Computed values

| formula | space group | theory | density [g/cm³] | mean distance to the nearest neighbour [Å] | lattice constant a [Å] | lattice constant c [Å] | mean distance from the Bi site to its 4 nearest neighbours [Å] |
|---|---|---|---|---|---|---|---|
| BiNa2KO4 | I-42m | r2SCAN | 4.424 | 2.179 | 5.988 | 7.496 | 2.012 |